Simulation summary

When K2CdSiS4 in I-42m is calculated with DFT (r2SCAN), the calculated energy band gap is 1.90 eV.